DFT results

With r2SCAN+U with independent particles and r2SCAN+U's gap, we obtain for V$_{4}$CuO$_{11}$ (space group Cm) a difference in optical absorption threshold between polarizations of 0.25 eV, an IPA optical dielectric constant of 6.88, an abs. coeff. (589 nm) of 4.58 per μm and a theoretical maximum solar cell efficiency for a film 50 nm thick of 11.1 %.
Calculations on CoNiSm$_{2}$O$_{6}$ (space group P2$_{1}$/c) with r2SCAN+U (remark: 4f moments left out) yield a largest atomic magnetic moment of 1.55 Bohr magnetons, a μ$_{0M}$ of 0.32 T and an E(lowest non-FM order) − E(FM) of 37 meV per magnetic atom.
Calculations on K4U5O15(TeO3)2 (space group P-1) with r²SCAN yield a V/N of 17.1 Å³ per atom.
Calculations on Hg$_{2}$CuBS$_{4}$ (space group I$\bar{4}$) with r²SCAN yield a B$_{0}$ of 81 GPa.
With r2SCAN+rVV10, we obtain for SnV$_{8}$(110) (space group I4/mmm) a surface formation energy of 2.39 J/m^2.
Calculations on AgReHf$_{2}$ (space group P4/mmm) with r2SCAN+rVV10 yield a density of 14.72 g/cm^3, a decomposition energy ΔE$_{d}$ (compound minus competing phases) of -2 meV per atom, a crystal binding energy relative to isolated atoms of 6.39 eV/atom and a density of states at the Fermi level of 0.73 per eV per atom.
Calculations on Zn$_{15}$Nd$_{2}$Ge$_{2}$ (space group R$\bar{3}$m) with r²SCAN (remark: 4f moments left out) yield a total magnetic moment per atom of 0.00 μB per atom.
Calculations on CrB-type GaLa (space group Cmcm) with GGA-PBEsol yield an E$_{form}$ of -0.59 eV/atom.
With Boltzmann equation in PET-MAD, on a structure that the potential relaxed and DFT didn't, we obtain for Ga$_{2}$Ag$_{2}$SeS$_{3}$ (space group C2) (temperature: 300) an average κ$_{L}$ at 300 K (MLIP, BTE) of 0.646 W/(m K), a largest principal value of the lattice thermal conductivity tensor at 300 K (machine learning interatomic potential, phonon BTE) of 0.69 W/(m K), a lowest directional lattice thermal conductivity at 300 K from the Boltzmann transport equation with a machine-learning interatomic potential of 0.58 W/(m K), a lattice thermal conductivity anisotropy ratio κ$_{max}$/κ$_{min}$ at 300 K (BTE, machine-learned potential) of 1.18, an average lattice thermal conductivity without isotope scattering at 300 K from the Boltzmann transport equation with a machine-learned interatomic potential of 0.65 W/(m K) and a MLIP-BTE average phonon linewidth normalized by frequency at 300 K of 4.89 %.
Calculations on CaZn2As2 (space group P-3m1) with r2SCAN's bands fitted to HSE06's (with spin-orbit coupling) yield an E$_{CBM}$ − E$_{VBM}$ of the bands used (HSE06+SOC) of 1.13 eV.
Calculations on Mg3ZnTe4 (space group P-43m) with r2SCAN+rVV10 yield a lattice thermal conductivity along the a axis at 300 K from the Boltzmann transport equation with r2SCAN of 11.02 W/(m K), a component of the lattice thermal conductivity tensor along b at 300 K (DFT-r2SCAN, BTE) of 11.02 W/(m K), a κ$_{L}$,c(300 K) from DFT (r2SCAN) + phonon BTE of 11.02 W/(m K), a phonon MFP at 50% of cumulative κ$_{L}$ at 300 K from the Boltzmann transport equation with r2SCAN of 189.9 nm, a κ$_{L}$ (avg., isotopically pure, 300 K, r2SCAN-BTE) of 11.45 W/(m K) and a proportion of heat-carrying phonon scattering due to four-phonon interactions in an r2SCAN BTE calculation at 300 K of 18.9 %.
Calculations on K3GdI6 (space group P21/c) with r2SCAN+rVV10 (remark: the magnetic order is undecided) yield a total magnetic moment per atom of 0.70 μB per atom.
With r2SCAN+U, we obtain for TiMgBa$_{2}$O$_{5}$ (space group Ima2) a modulus of rigidity (G) of 47 GPa and an elastic modulus of 117 GPa.
With r²SCAN, we obtain for Pr$_{3}$NaGe$_{4}$O$_{13}$ (space group P$\bar{1}$) a modulus of rigidity (G) of 42 GPa and an elastic modulus of 111 GPa.
Calculations on Sc5Sb4S (space group I4/mmm) with r2SCAN, with independent particles yield a thin-film extinction coefficient (k) at λ = 365 nm of 2.14 and a n$_{film}$(365 nm) of 2.64.
With r2SCANh, we obtain for Ga$_{3}$O$_{7}$P (space group R3m) a clamped-ion dielectric permittivity ε(∞) of 3.10, a lowest optical phonon frequency at Γ of 70 1/cm and a highest phonon frequency at Γ with the non-analytical term correction of 1228 1/cm.
With r²SCAN, we obtain for AlMoZr (space group Imma) a modulus of rigidity (G) of 73 GPa and an elastic modulus of 190 GPa.
With r2SCAN+rVV10, we obtain for the (110) face of cadmium diarsenide (CdAs$_{2}$) (space group I4$_{1}$22) a surface formation energy of 0.74 J/m^2.
With r2SCAN+rVV10, we obtain for BaSi2-type barium digermanide a total magnetic moment per atom of 0.00 μB per atom.
With r²SCAN, we obtain for Mg$_{2}$SrP$_{2}$(10$\bar{1}$1) (space group P$\bar{3}$m1) a surface formation energy of 0.62 J/m^2.
Calculations on GaNd$_{5}$Te$_{4}$ (space group I4/m) with r2SCAN+rVV10 yield an E$_{form}$ of -1.55 eV/atom.
With HSE, we obtain for InScN$_{2}$ (space group Pmc2$_{1}$) a calculated smallest direct band-gap energy E$_{g}$,dir of 3.25 eV and a calculated band-gap energy (incl. SOC) of 2.77 eV.
Calculations on MgBa$_{2}$ (space group I4/mmm) with linear response in r2SCAN yield a r2SCAN electron-phonon coupling constant λ including any spin-orbit correction of 0.36.
Calculations on Ti2MoB6 (space group P6/mmm) with r²SCAN yield an E$_{form}$ of -0.85 eV/atom.